Simulation summary

The band of the Si-N stretch of NH2 bonded to Si (one mode per cell) at the reacting site after the step N-Hf(NH2)(NMe2)2* + NH3 → N-Hf(NH2)2(NMe2)* + HNMe2 (earlier: Hf(NMe2)4 binds at N-H and loses NMe2 as HNMe2, then NH3 replaces the grafted group's NMe2 with NH2, releasing HNMe2) on β-Si<sub>3</sub>N<sub>4</sub>(0001) with 6.0 NH<sub>2</sub>/nm² and 6.0 NH/nm² (1.5 nm² supercell) was studied in r²SCAN+rVV10 (remark: such values missed their lab check in r2SCAN+rVV10; the product may have lower forms), where its harmonic frequency equals 869 cm^-1 and its ν̃_harm with H replaced by ²H equals 832 cm^-1.

The band of the umbrella of CH3 bonded to N (mixed with the antisymmetric deformation of CH3 bonded to Si; 2 modes per cell) at the reacting site after the step SiMe3(NMe2) → SiMe3* + NMe2* on bare (111)-oriented Cu (0.9 nm² supercell) was studied in GGA-PBEsol (remark: such values missed their lab check in r2SCAN+rVV10; the product may have lower forms), where its intensity-weighted band center in the harmonic approximation equals 1376 cm^-1.

Within r²SCAN+rVV10, the band of the O-H stretch of weakly hydrogen-bonded OH bonded to Si (the lower in wavenumber of 2 such; one mode per cell) at the reacting site before the step O-SiMe3* + AlMe3 → O-AlMe2* + SiMe4 (earlier: SiMe3(NMe2) binds at O-H and loses NMe2 as HNMe2) on SiO<sub>2</sub>(101) (α-cristobalite, 4.9 single silanols/nm²) (1.6 nm² supercell) (remark: such values missed their lab check in r2SCAN+rVV10) is found to have a harmonic frequency of 3696 cm^-1 and a ν̃_harm with H replaced by ²H of 2692 cm^-1.

The band of the scissor of BH2 bonded to two Si (one mode per cell) at the reacting site after the step B2H6(g) → BH3* + BH3(g) (at the two atoms of one dimer (bare Si and bare Si)) on H/Si<sub>0.25</sub>Ge<sub>0.75</sub>(001)-(2×1) (covered except at the reacting site) (2.5 nm² supercell) was studied in GGA-PBEsol (remark: the product may have lower forms), where its harmonic frequency equals 1002 cm^-1.

B on Mg's site next to Li on Mg's site in MgO [Fm-3m] (charge 0, Cs symmetry, local vibrational mode: the 4th highest of 4) was studied in r²SCAN (remark: its lab check passed, but had no case like this), where its harmonic vibrational frequency equals 751 cm^-1 and its harmonic wavenumber ν̃ after ¹¹B → ¹⁰B isotope substitution of the defect boron atom equals 772 cm^-1.

Within PBEsol at r²SCAN's lattice, Ga on As's site next to N on As's site in zinc-blende GaAs [F-43m] (charge -1, Cs symmetry, local vibrational mode: the highest of 3) (remark: the cell may be too small) is found to have an ω<sub>harm</sub> (64-site cell, 1 k-point) of 478 cm^-1.

Be on Ga's site next to interstitial F in wurtzite GaN [P63mc] (charge 0, C1 symmetry, local vibrational mode: the 5th highest of 5, in a phonon gap) was studied in r²SCAN (remark: its lab check passed, but had no case like this), where its harmonic vibrational frequency equals 355 cm^-1 and its mode wavenumber in the harmonic approximation (one N 1.53 Å from the defect's F labelled as ¹⁵N rather than ¹⁴N) equals 353 cm^-1.

Within r²SCAN, a nearest-neighbor Zn<sub>Sn</sub>–N<sub>O</sub> pair in cassiterite (SnO<sub>2</sub>) (charge +2, C1 symmetry, local vibrational mode: the highest of 2 found about its light atoms) (remark: its lab check passed, but had no case like this) is found to have a harmonic vibrational frequency of 1037 cm^-1, a localised-mode wavenumber in the harmonic approximation for ¹⁵N rather than ¹⁴N on the defect's N site of 1018 cm^-1 and a ¹⁸O-labelled mode wavenumber in the harmonic approximation (label replacing one ¹⁶O at 1.36 Å from the N of the defect) of 1020 cm^-1.